Computed values

Within GGA-PBEsol, As1 Bi1 Mg2 Sr1 (P3m1, no. 156) (remark: without LO-TO splitting) is found to have a highest zone-center phonon of 252 cm-1.

Cu1 Ni2 Ta1 (Pmmm, no. 47) (fixed TaPt$_{2}$Cu cell) was studied in MACE-MPA-0 (machine-learned potential) (remark: without LO-TO splitting), where its highest zone-center phonon equals 143 cm-1.